Computed values

ordered Sr₀.₅Ca₀.₅CuAs (P3̄m1) (+0.75% strain applied along the [0001] axis) was studied in DFT-PBEsol, where its density of states within about 0.2 eV of the Fermi level equals 0.129 states/eV per atom, its energy relative to the unstrained cell equals 0.146 meV/atom and its uniaxial stress, positive in tension equals 0.552 GPa. Lu2Sc6SbAs7 (Imm2) was studied in MS-B86bl, where its volume equals 21.9 Å³ per atom.